1. MgHfRh₄Zn₂ in No. 123: MACE-MPA-0 (machine-learned potential) bulk modulus 159 GPa